DFT results

## ordered Hg0.5Zn0.5Se (space group Cm), at 2 gigapascals
Stillinger-Weber (force field) results
lowest zone-centre optic mode frequency (negative when imaginary): 50.51 cm-1

## LaNiO2 (space group P4/mmm), biaxially strained by -3% in the (100) plane, cell otherwise fixed
hybrid DFT (HSE06) results
remark: doubtful; without LO-TO splitting
highest-frequency Γ mode without LO–TO splitting: 652 cm-1